- C6H18Cl2CoN18O4 (P1): r²SCAN+rVV10 shifted to the HSE06 gap direct absorption edge (α = 1 μm⁻¹) 5.65 eV, computed optical absorption onset relative to Eg 1.51 eV, direct absorption edge (α = 10 μm⁻¹) 6.52 eV, α_dir(589 nm) 0.00 per μm, ideal solar cell efficiency η (thickness L = 0.5 μm, direct absorption) 0.0 %